rhombohedral MgTiN$_2$ (R$\bar{3}$m); SCAN; E$_{form}$ -1.60 eV per atom
hexagonal LaPt$_4$B (P6/mmm); r²SCAN; K$_0$ 191 GPa